Computed values

With r²SCAN+rVV10, we obtain for a regular Si-Si bond near the interface of SiO2 on Si0.75Ge0.25(001) strained to Si (1.6 Å into the Si0.75Ge0.25 from interface 1, total charge 0, reaction: Si-Si + HF → Si-F + H-Si) (remark: one path at one site in one model; not checked against measurements) a formation energy of the initial state from the neutral site and gas-phase HF of -0.49 eV and a transition-state energy, E$_{TS}$, with the bare neutral site and HF in the gas phase as the energy zero of 1.45 eV. Calculations on a regular Zn-O bond near the interface of amorphous SiO2 on amorphous InGaZnO4 (0.6 Å into the amorphous SiO2 from interface 1, total charge 0, reaction: Zn-O + HF → Zn-F + H-O) with RPBE (remark: one path at one site in one model; not checked against measurements) yield a formation energy of the initial state from the neutral site and gas-phase HF of 0.11 eV and an energy change from the isolated neutral site and gaseous HF to the final state of 1.70 eV.